Simulation summary

According to HSE06, as a correction to r2SCAN+rVV10, the orthorhombic BiInTe (100) surface (Pnma) (atoms: as cut) has an ionization energy (HSE06) of 4.79 eV and a HSE06 electron affinity of 3.83 eV.
At the HSE06, as a correction to r2SCAN+rVV10 level, the wurtz-stannite Cu2CdSiSe4 (010) surface shows an ionization energy (HSE06) of 5.55 eV and an EA (HSE06, most stable surface) of 3.94 eV.
At the HSE06, as a correction to r2SCAN+rVV10 level, the tetragonal Hg4BeSe5 (210) surface (I-4) shows an ionization energy (HSE06) of 5.81 eV and a HSE06 electron affinity of 5.12 eV.
According to HSE06, as a correction to r2SCAN+rVV10, the tetragonal Ag2HgSiTe4 (001) surface (I-42m) (remark: about 0.4 eV more on a face of like energy) has an ionization energy (HSE06) of 4.97 eV and an EA (HSE06, most stable surface) of 4.29 eV.
At the HSE06, as a correction to r2SCAN+rVV10 level, the orthorhombic AlSiP3 (001) surface (Pnma) shows an ionization energy (HSE06) of 5.35 eV and an EA (HSE06, most stable surface) of 4.50 eV.
At the HSE06, as a correction to r2SCAN+rVV10 level, the monoclinic LaGaSe2 (010) surface (Pm) (remark: a learned potential puts a cut that couldn't be used 0.07 J/m² lower) shows an ionization energy (HSE06) of 4.65 eV and an EA (HSE06, most stable surface) of 3.79 eV.
According to HSE06, as a correction to r2SCAN+rVV10, the rhombohedral TiGeO3 (0001) surface (R-3) has an ionization energy (HSE06) of 5.68 eV and a HSE06 electron affinity of 3.65 eV.
According to HSE06, as a correction to r2SCAN+rVV10, the scheelite-type BaMoO4 (001) surface has an ionization energy (HSE06) of 8.01 eV and a HSE06 electron affinity of 2.43 eV.
According to HSE06, as a correction to r2SCAN+rVV10, the cubic Tl2SnCl6 (111) surface (Fm-3m) has an ionization energy (HSE06) of 8.24 eV and an EA (HSE06, most stable surface) of 4.36 eV.
According to HSE06, as a correction to r2SCAN+rVV10, the tetragonal Cd4MnTeSe4 (210) surface (I-4) has an ionization energy (HSE06) of 5.93 eV and an EA (HSE06, most stable surface) of 4.45 eV.
According to HSE06, as a correction to r2SCAN+rVV10, the orthorhombic Sr2Sn (010) surface (Pnma) has an ionization energy (HSE06) of 3.05 eV and a HSE06 electron affinity of 2.52 eV.
According to HSE06, as a correction to r2SCAN+rVV10, the hexagonal ScHBr2 (0001) surface (P63/mmc) has an ionization energy (HSE06) of 6.62 eV and a HSE06 electron affinity of 3.10 eV.